Calculated properties

According to TPSS, RhIrTiMg [F4̄3m] has a mean density of states in a window of roughly ±0.2 eV centred on E_F of 0.125 states/eV per atom.
According to mBEEF, beta1-Cu3Al [Fm-3m] (+1% uniaxial strain along [001]) has a mean density of states in a window of roughly ±0.2 eV centred on E_F of 0.254 states/eV per atom and an average Fermi velocity of 12.33 10⁵ m/s.
According to SCAN, Cu₂YMg [P4/mmm] (keeping the MgScCu₂ lattice) has a mean density of states in a window of roughly ±0.2 eV centred on E_F of 0.480 states/eV per atom and an average Fermi velocity of 6.373 10⁵ m/s.
At the DFT (LDA) level, IrCu [Pm-3m] shows a mean density of states in a window of roughly ±0.2 eV centred on E_F of 1.706 states/eV per atom, an average Fermi velocity of 3.214 10⁵ m/s, a polycrystalline shear modulus in the Voigt-Reuss-Hill approximation of 63.04 GPa, a VRH-averaged elastic modulus E of 176.3 GPa, a c11 of 304.6 GPa and a c12 of 282.9 GPa.
At the revTPSS level, PtIr₂Ti₃ [P4/mmm] (+2.4% isotropic strain within the (001) plane) shows a mean density of states in a window of roughly ±0.2 eV centred on E_F of 1.082 states/eV per atom, a strain energy per atom of 15.61 meV atom⁻¹ and an avg. in-plane stress (+ = tension) of 5.597 GPa.
According to DFT (r2SCAN), NbMoSiGe [Pmm2] has a mean density of states in a window of roughly ±0.2 eV centred on E_F of 0.516 states/eV per atom.
At the hybrid DFT (HSE06) level, WOBr3 [C2/m] (+1% uniaxial strain along [100]) shows a mean density of states in a window of roughly ±0.2 eV centred on E_F of 0.459 states/eV per atom.
According to M11-L, LaNiAuGa [R3m] has a mean density of states in a window of roughly ±0.2 eV centred on E_F of 0.720 states/eV per atom and an average Fermi velocity of 4.048 10⁵ m/s.
At the DFT (LDA) level, In₂Sb₂S₃Te₃ [R3̄m] (remark: doubtful) shows a mean density of states in a window of roughly ±0.2 eV centred on E_F of 0.266 states/eV per atom.
According to r2SCAN+SOC, AlMo₂WN₄ [P3m1] has a mean density of states in a window of roughly ±0.2 eV centred on E_F of 0.581 states/eV per atom.
At the r2SCAN-L level, ZnPdAgMg [F4̄3m] shows a mean density of states in a window of roughly ±0.2 eV centred on E_F of 0.328 states/eV per atom and an average Fermi velocity of 11.00 10⁵ m/s.
At the optB86b-vdW level, MoVN₂ [Amm2] shows a mean density of states in a window of roughly ±0.2 eV centred on E_F of 0.491 states/eV per atom.
At the DFT-PBEsol level, GaTa₂B [R3m] shows a mean density of states in a window of roughly ±0.2 eV centred on E_F of 0.310 states/eV per atom and an average Fermi velocity of 4.997 10⁵ m/s.
According to vdW-DF3-opt2, ZnPtMg₂Sr [I4mm] has a mean density of states in a window of roughly ±0.2 eV centred on E_F of 0.486 states/eV per atom.
At the r2SCAN+SOC level, Bi₂GaAu₃ [I4/mmm] (keeping the Au₃SnBi₂ lattice) (remark: doubtful) shows a mean density of states in a window of roughly ±0.2 eV centred on E_F of 0.456 states/eV per atom.
According to TM, Ga₃InNAs₃ [Pm] has a mean density of states in a window of roughly ±0.2 eV centred on E_F of 0.044 states/eV per atom.
According to DFT (r2SCAN), Nb2AuC [R-3m] (+1% biaxial strain in the (10-10) plane) has a mean density of states in a window of roughly ±0.2 eV centred on E_F of 0.494 states/eV per atom, an average Fermi velocity of 4.868 10⁵ m/s, a strain energy per atom of 3.086 meV atom⁻¹ and an avg. in-plane stress (+ = tension) of 3.421 GPa.
According to DFT (r2SCAN), AlZnB₄ [P6/mmm] has a mean density of states in a window of roughly ±0.2 eV centred on E_F of 0.120 states/eV per atom.
At the DFT-PBEsol level, FeSb2 [I4/mcm] shows a mean density of states in a window of roughly ±0.2 eV centred on E_F of 0.924 states/eV per atom, a spin polarization near the Fermi level of -41.41 % and a largest single-site spin moment (m_max) of 2.066 μ_B.
According to DFT (LDA), Cd4SnS5 [I4/mmm] (on the lattice of Pb4SnS5) has a mean density of states in a window of roughly ±0.2 eV centred on E_F of 0.101 states/eV per atom.
According to DFT (LDA), Al₂ZnCa [R3̄m] has a mean density of states in a window of roughly ±0.2 eV centred on E_F of 0.406 states/eV per atom and an average Fermi velocity of 6.682 10⁵ m/s.
At the DFT-PBEsol level, In₂Pd₃ [P3̄m1] shows a mean density of states in a window of roughly ±0.2 eV centred on E_F of 0.472 states/eV per atom, a Drude plasma energy ħω_p averaged over directions of 6.569 eV, a ħω_p,ab of 6.731 eV, a Drude plasma energy ħω_p along the c axis of 6.232 eV, an orientation-averaged ρλ product of 9.998 10⁻¹⁶ Ω m² and a product of resistivity and electron mean free path in the ab plane of 9.314 10⁻¹⁶ Ω m².
According to LAK, LaAg₂Si₂ [P4/mmm] has a mean density of states in a window of roughly ±0.2 eV centred on E_F of 0.402 states/eV per atom.
At the DFT (LDA) level, Pt [Fm-3m] (+3% uniaxial strain along [001]) shows a mean density of states in a window of roughly ±0.2 eV centred on E_F of 1.740 states/eV per atom, an average Fermi velocity of 4.382 10⁵ m/s, a strain energy per atom of 7.026 meV atom⁻¹ and a uniaxial stress (tension positive) of 5.198 GPa.
According to MS2, SnInAg₆ [Fm3̄m] has a mean density of states in a window of roughly ±0.2 eV centred on E_F of 0.290 states/eV per atom.
According to DFT (r2SCAN), RuPt [P4/mmm] (+6.75% shear strain between [100] and [001]) has a mean density of states in a window of roughly ±0.2 eV centred on E_F of 1.381 states/eV per atom, an average Fermi velocity of 4.824 10⁵ m/s, a strain energy per atom of 42.56 meV atom⁻¹ and a shearing stress (τ) of 13.85 GPa.
At the DFT (r2SCAN) level, MoVW₂ [Fm3̄m] (keeping the Nb₂VMo lattice) shows a mean density of states in a window of roughly ±0.2 eV centred on E_F of 0.444 states/eV per atom and an average Fermi velocity of 6.728 10⁵ m/s.
At the DFT (LDA) level, Al₃CoTi₂ [P4/mmm] (keeping the Mn₂CoAl₃ lattice) shows a mean density of states in a window of roughly ±0.2 eV centred on E_F of 0.740 states/eV per atom.
At the DFT (r2SCAN) level, YCo2SiAs [I4mm] (on the lattice of YCo2SiP) shows a mean density of states in a window of roughly ±0.2 eV centred on E_F of 0.422 states/eV per atom, a spin polarization near the Fermi level of 16.32 % and a largest single-site spin moment (m_max) of 0.725 μ_B.
According to WC, WPt2Cu [P4/mmm] has a mean density of states in a window of roughly ±0.2 eV centred on E_F of 0.466 states/eV per atom and an average Fermi velocity of 5.438 10⁵ m/s.
According to r2SCAN+SOC, Rh₄Cr [I4/m] has a mean density of states in a window of roughly ±0.2 eV centred on E_F of 0.964 states/eV per atom, a largest single-site spin moment (m_max) of 2.914 μ_B and a highest atom-resolved orbital moment m_L in absolute value of 0.025 μ_B.
According to DFT (r2SCAN), β-tin [I4₁/amd] (-1.2% isotropic strain within the (100) plane) has a mean density of states in a window of roughly ±0.2 eV centred on E_F of 0.434 states/eV per atom, an average Fermi velocity of 13.45 10⁵ m/s, a Drude plasma energy ħω_p averaged over directions of 9.146 eV, an orientation-averaged ρλ product of 8.632 10⁻¹⁶ Ω m², a strain energy per atom of 1.008 meV atom⁻¹ and an avg. in-plane stress (+ = tension) of -0.949 GPa.